Computed values

ordered Ta0.5Nb0.5Bi (Imm2, no. 44) was studied in WC, where its ΔEf equals 0.38 eV per atom.
Al7N2P3As2 (Imm2, no. 44) was studied in PET-OMat-S (machine-learned potential), where its ΔEf equals -0.59 eV per atom.
Pb4C3Ge (P3m1, no. 156) was studied in r2SCAN+rVV10 (remark: doubtful: it includes the strain energy of another functional's geometry), where its ΔEf equals 1.24 eV per atom.
In4P2NSb (R3m, no. 160) was studied in MACE-MPA-0 (machine-learned potential), where its ΔEf equals 0.04 eV per atom.
Within r2SCAN meta-GGA, V2O2Se (I4_1md, no. 109) (remark: doubtful: it includes the strain energy of another functional's geometry) is found to have a ΔEf of -1.71 eV per atom.
Within MACE-MPA-0 (machine-learned potential), YTaSe4 (P-4m2, no. 115) (remark: doubtful) is found to have a ΔEf of -0.90 eV per atom.
Within DFT (PBEsol), ordered Al0.4Sc0.6N (C2/m, no. 12) is found to have a ΔEf of -1.70 eV per atom.
BaCa4Si3 (P4/mmm, no. 123) was studied in DFT (PBE), where its ΔEf equals -0.39 eV per atom.
Within SevenNet-l3i5 (machine-learned potential), MoCr2Si6 (C222) is found to have a ΔEf of -0.40 eV per atom.
Within DFT (PBEsol), TaLuS2 (P-6m2, no. 187) is found to have a ΔEf of -1.13 eV per atom.
Nb3Co2NiSi3 (P3m1) was studied in r2SCAN meta-GGA (remark: doubtful: it includes the strain energy of another functional's geometry), where its ΔEf equals -0.30 eV per atom.
Sc3PbC (Pm-3m) was studied in PET-OMat-S (machine-learned potential), where its ΔEf equals -0.70 eV per atom.
Within optB88-vdW, ScLiH2F2 (R3m, no. 160) is found to have a ΔEf of -2.14 eV per atom.
CuBi2AlSe5 (P3m1, no. 156) was studied in rVV10 (remark: doubtful: it includes the strain energy of another functional's geometry), where its ΔEf equals -0.34 eV per atom.
Within DFT (PBEsol), InScN2 (Pna21) is found to have a ΔEf of -0.89 eV per atom.
Within r2SCAN+rVV10, Mn6GaBi (P-6m2, no. 187) (remark: doubtful: it includes the strain energy of another functional's geometry) is found to have a ΔEf of 0.24 eV per atom.
Au3CdSn (P3m1) was studied in rSCAN (remark: doubtful: it includes the strain energy of another functional's geometry), where its ΔEf equals -0.12 eV per atom.
RuMoS5 (I4mm, no. 107) was studied in PET-OMat-S (machine-learned potential), where its ΔEf equals 0.13 eV per atom.
Within DFT (PBE), KAuF4 (I4/mcm, no. 140) is found to have a ΔEf of -1.85 eV per atom.
Within PET-OMAD-S (machine-learned potential), W2SiC (P4/mmm, no. 123) is found to have a ΔEf of 0.82 eV per atom.
Within MACE-MPA-0+D3(BJ) (machine-learned potential), CuP2SbSe6 (C2, no. 5) is found to have a ΔEf of -0.13 eV per atom.
BaCo2PAs (I4mm, no. 107) was studied in SevenNet-0 (machine-learned potential), where its ΔEf equals -0.78 eV per atom.
Sb2O5 (Cmmm, no. 65) was studied in DFT (PBE) (remark: doubtful: it includes the strain energy of another functional's geometry), where its ΔEf equals -1.06 eV per atom. Measurements on Sb2O5 (C2/c) find a formation enthalpy of -230 kcal/mol (291 K).
Within r2SCAN meta-GGA, Ti2SnMoS8 (C2/m, no. 12) (remark: doubtful: it includes the strain energy of another functional's geometry) is found to have a ΔEf of -0.97 eV per atom.